r²SCAN+D3(BJ) predicts that the (001) surface of TiNbSi4 (space group C2/m) (14.3 Å film) has an E_vac − EF of 4.42 eV.

PBEsol gives a (100)-oriented tetragonal Ir2SrGe2 surface (space group No. 139) (4.2-Å-thick slab) an E_vac − EF of 4.08 eV.

OFR2 gives a (100)-oriented tetragonal PtRh2Ru surface (space group No. 139) (9.5-Å-thick slab) an E_vac − EF of 5.15 eV.

LDA gives a (110)-oriented cubic Zn2PtZr surface (space group No. 216) (6.7-Å-thick slab) an E_vac − EF of 3.95 eV.

HSE03 gives a (100)-oriented tetragonal CoLaGe3 surface (space group No. 107) (6.5-Å-thick slab) an E_vac − EF of 4.01 eV.

TM gives a (110)-oriented tetragonal Al3ZnY4 surface (space group No. 123) (12.4-Å-thick slab) an E_vac − EF of 3.56 eV.

SG4 predicts that a (110) film of RhPtPd2Ga2 (about 7 Å thick (on the ordered crystal's own axes), with Al for the outermost Ga) has an E_vac − EF of 4.58 eV.

r²SCAN+SOC predicts that the (010) surface of PdAu2Sn4 (space group C2/m) (8.3 Å film) has an E_vac − EF of 4.46 eV.

r2SCAN gives a (100)-oriented tetragonal ZrYGe surface (space group No. 129) (16.5-Å-thick slab) an E_vac − EF of 3.55 eV.

r2SCAN gives a (100)-oriented monoclinic Tc2P3 surface (space group No. 12) (5.1-Å-thick slab) an E_vac − EF of 4.99 eV.

r²SCAN+SOC predicts that a (001)-oriented orthorhombic CuPt2 surface (space group No. 62) (8.1-Å-thick slab) has an E_vac − EF of 5.08 eV.

PBEsol gives Bi substituting for Te in a sheet of Te2As2Se (1 in 24) (remark: doubtful) an E_vac − EF of 4.92 eV.

HISS gives the (11-20) surface of Au2GeSb (space group R-3m) (7.9 Å film) an E_vac − EF of 4.82 eV.

PBEsol predicts that a (11-20)-oriented rhombohedral Al2CuNi2 surface (space group No. 160) (5.3-Å-thick slab) has an E_vac − EF of 4.39 eV.

HSE06 gives a (0001) surface slab of Co (cobalt metal) (~15 Å thick, outermost Co replaced by Cu) an E_vac − EF of 4.63 eV.

LDA gives a (100)-oriented orthorhombic GaIrSc surface (space group No. 62) (12.6-Å-thick slab) an E_vac − EF of 3.01 eV.